Computed values

1. MgPt2Al (I4/mmm): MACE-MPA-0 (machine-learned potential) (remark: without LO-TO splitting) highest optical phonon frequency at Γ 317 cm⁻¹